{"compound": "(001)-oriented monoclinic ZrO2 after surface hydroxylation (7.5 × 10¹⁴ OH/cm² in bridging sites)", "system": "Si atom (in C3H9Si; bonded to 3 C, and to O of the surface) of reacted SiMe3Cl (split into C3H9Si (on O) and Cl (on Zr)), at a coverage of 0.93/nm²", "method": "PBEsol ΔSCF on r²SCAN+rVV10 geometries", "remark": "not checked against measurements; other products may be lower", "ΔBE(Si 2p3/2) vs. Si bonded to 3 C and 1 Cl in Me3SiCl(g) [eV]": -1.21}
{"compound": "amorphous Ga-Zn-O with Ga:Zn = 1:1", "system": "O atom (bonded to 2 Ga and 1 Zn; 3.83 Å from the defect) at interstitial H (charge -1; as H on metal; nearest metals Zn at 1.6 Å, Zn at 1.8 Å, Ga at 3.1 Å, Ga at 3.1 Å and Zn at 3.3 Å)", "method": "r²SCAN", "remark": "not checked against measurements; a learned potential made the glass; usually not the lowest form at this charge; without the cell's charged background, about 0.2 eV higher per unit of positive charge; with the core hole its sign may differ", "initial-state O 1s core-level binding energy shift relative to the O average in the defect-free film [eV]": 0.34, "initial-state O 1s core-level shift (CLS) from the same atom's binding energy in the pristine structure [eV]": 0.07}
{"compound": "AlH(iPr-amd) adsorbed on Al/Cu-terminated θ-CuAl2(101)", "system": "iPr-amd: N,N'-diisopropylacetamidinate", "method": "rev-vdW-DF2", "d_max(C-N) within the adsorbate [Å]": 1.46, "intramolecular Al–H bond length of the adsorbed species [Å]": 1.71}
{"compound": "initially clean Si(111)-(2×2) adatom–rest-atom surface after adsorption of 11.7 F atoms per nm²", "system": "reaction HF(g) → F(surface) + 1/2 H2(g), cell area 1.53 nm²", "method": "RPBE//r²SCAN+rVV10", "remark": "r2SCAN+rVV10 missed its lab check on metals; a rebuilt layer, which a real surface needn't reach", "avg. reaction energy, zero to current coverage [eV]": -1.50}
{"compound": "amorphous In-Ga-O with In:Ga = 2:1", "system": "In atom (bonded to 6 O; 2.38 Å from the defect) at interstitial H (charge -1; as a hydroxyl; nearest metals In at 2.1 Å, In at 2.4 Å, In at 2.4 Å, In at 2.7 Å and In at 2.8 Å)", "method": "r²SCAN", "remark": "not checked against measurements; a learned potential made the glass; the structure isn't a minimum in HSE06; it may ionize in a larger cell; metals trap two of the electrons, and in HSE06 such forms are almost never as stable as charge +1; without the cell's charged background, about 0.2 eV higher per unit of positive charge; with the core hole its sign may differ", "initial-state In 1s core-level binding energy shift relative to the In average in the defect-free film [eV]": -0.03, "initial-state In 1s core-level shift (CLS) from the same atom's binding energy in the pristine structure [eV]": 0.21}
{"compound": "otherwise clean Ge(001)-(2×1) surface", "system": "reaction CH(CH3)2* → H* + C3H6(g) (β-hydride elimination; the group's β H atom goes to a surface Ge atom that is two bonds from its site) at the two atoms of one dimer (Ge-CH(CH3)2 and Ge-H), surface supercell of 2.56 nm²", "method": "r²SCAN+rVV10", "remark": "not checked against measurements", "forward activation energy [eV]": 1.77, "energy barrier of the reverse surface reaction, from adsorbed products [eV]": 0.73, "overall energy barrier including desorption (largest rise from any state to a later one) [eV]": 1.91}
{"compound": "zinc blende Al0.75Sc0.25N with Be on 8.33% of the cation sites and O on 8.33% of the anion sites", "system": "stress-free, one quasi-random Al32Sc12Be4N44O4 cell", "method": "r²SCAN", "remark": "not checked against measurements", "ΔE vs. wurtzite (B4) [meV per formula unit]": 98.5}
{"compound": "Ir", "space_group": "#225", "system": "(111) cleavage with Zr replacing Ir atoms at the fracture plane, Zr areal density 3.91 nm⁻², i.e. 1 per 4 in-plane primitive cells, uncharged cell, interlayer spacing 2.22 Å at the cut", "method": "PBEsol on rescaled r²SCAN geometries", "remark": "not checked against measurements", "change in the work of rigid separation from the pure host value, per zirconium atom [eV]": -0.04, "maximum traction under rigid separation (estimated at the r2SCAN peak-traction opening) [GPa]": 41.9, "relative shift of the maximum traction from the pure-crystal value, estimated at the opening of maximum traction in r2SCAN [%]": -6.3}
{"compound": "luzonite Ga0.75Al0.25As", "space_group": "#215", "system": "Li_i, alloy with ordered site occupancies", "method": "DD-RSH-CAM", "nearest-neighbour Li–As distance, charge state +1 [Å]": 2.48}
{"compound": "ligand redistribution HfH2Cl2(g) + AlH3(g) → HfH3Cl(g) + AlH2Cl(g)", "method": "ωB97X-D3(BJ)", "d(Hf-Cl) for the reacting bond of reactant 1 [Å]": 2.32, "Mayer's bond order for the reacting hafnium-chlorine bond in the first-listed reactant": 1.15, "Hf partial charge in the first reactant (Hirshfeld scheme) [e]": 0.69, "reacting Al-H bond distance in reactant 2 [Å]": 1.59, "Mayer bond order of the reacting Al-H bond in the second reactant": 0.95, "Hirshfeld atomic charge q(Al) in the second reactant [e]": 0.49}
{"compound": "rutile GeO2", "space_group": "#136", "system": "Pt_Ge, total magnetic moment 1 μB for q = +1 and 0 μB for q = 0", "method": "DD-r²SCAN", "remark": "such values missed their lab check", "emission bandwidth at 0 K for electron capture by a center of charge +1 [eV]": 0.59}
{"compound": "rock-salt PbSe", "space_group": "Fm-3m", "system": "Mg on Pb's site", "method": "HSE", "remark": "this method missed its lab check", "sole stable charge state [e]": 0.00}
{"compound": "Mn substituting for Ir at the coincidence interface of IrAl(110) with Ta-terminated WC-type TaN(0001)", "system": "one solute atom per 1.14 nm², matched at 9:16 surface cells, rotated by 5.9°, TaN strained by -0.4% and -4.2%", "method": "r²SCAN", "remark": "not checked against measurements; an idealized interface, with no sites tried inside the TaN; the host has moments that may be an artifact; the conductor would break within itself first", "surface segregation energy from a substitutional site in bulk IrAl to the TaN fracture surface (negative if favorable) [eV]": 0.66}
{"compound": "GaN", "system": "Cd_Ga-v_Ga associate, total magnetic moment 1 μB for q = +1 and 0 μB for q = 0", "method": "DD-r²SCAN", "remark": "the same atoms are lower as another defect", "donor level (1+/0) above E_v [eV]": 1.35, "donor level (1+/0) below E_c [eV]": 2.34}
{"compound": "elementary step (CH3)2NNH2* → N(CH3)2* + NH2* over Mo(110) at an (EtCp) precoverage of 2.3 per nm²", "system": "A = 1.75 nm²", "method": "optB88-vdW//rev-vdW-DF2", "remark": "the same calculation in rev-vdW-DF2 missed its lab check on clean surfaces' barriers; the clean surface's cell may differ in width", "transition-state energy relative to that on the clean surface, both referenced to the gas phase [eV]": 0.90}
{"compound": "elementary step Hf(NH3)I2* → HfI2* + NH3* on HfN(100) with mixed Hf/N termination", "method": "r²SCAN+rVV10//rev-vdW-DF2", "remark": "the same calculation in rev-vdW-DF2 missed its lab check", "barrier height from the adsorbed reactant to the transition state [eV]": 0.70}